Calculated properties

Calculations on the recoil ejection of MoO from the surface of monolayer of MoS2, then modified (S replaced by 2 O: 8.6 per nm²) (one trajectory at a recoil energy of 11.96 eV, collective outward-normal kick to MoO including bridging ligands, 3 Mo-S, 3 Mo-O and 1 O-Mo surface bonds, Mo 3.35 Å below the highest atom, 1.40 nm² cell, 0 K, departing species defined as the kicked atoms and any ligands hanging on them, excluding any that split off) with r²SCAN molecular dynamics yield a surface-ward force on the departing fragment at 13.24 fs of 5.02 eV/Å, a surface-ward force on the departing fragment at 24.29 fs of 3.31 eV/Å, a surface-ward force on the departing fragment at 39.13 fs of 2.53 eV/Å, a surface-ward force on the departing fragment at 55.26 fs of 3.49 eV/Å, a surface-ward force on the departing fragment at 71.91 fs of 3.05 eV/Å and a surface-ward force on the departing fragment at 95.89 fs of 2.62 eV/Å.
With RPBE on rescaled r²SCAN geometries, we obtain for an unsupported (001) film with a thickness of 1.28 nm, made of rhodium silicide (RhSi) in Pnma, no. 62 (16 atomic layers thick, terminated on each side by Si 0.93 Å above the next Rh plane before relaxation, current in the [010] direction at 300 K) (remark: not checked against measurements) a width-normalized ballistic conductance at ΔEF = -0.2 eV of 6.48 G₀/nm, a width-normalized ballistic conductance at ΔEF = -0.1 eV of 6.91 G₀/nm, a width-normalized ballistic conductance at ΔEF = +0.1 eV of 10.2 G₀/nm and a width-normalized ballistic conductance at ΔEF = +0.2 eV of 11.1 G₀/nm.
Calculations on the Al(Me-amd)(CH3)2 adsorbate on the (111) face of copper (Me-amd: N,N'-dimethylacetamidinate) with r²SCAN+rVV10//rev-vdW-DF2 (remark: the same calculation in rev-vdW-DF2 missed its lab check on binding energies) yield a harmonic Gibbs free energy of adsorption at 10 Pa and 200 °C of 0.20 eV.
With r²SCAN on HSE06 geometries, we obtain for a zinc substitutional on aluminum paired with an yttrium substitutional on aluminum in alpha-aluminium oxide in R-3c, no. 167 (charge +1, spin 1, about C1 symmetry, nucleus: O with 3 Al at 1.89 to 2.11 Å, with the most spin) a ¹⁷O quadrupolar coupling constant CQ of -9.96 MHz and a N↑ − N↓ in the atom's Voronoi cell of 0.626 electrons.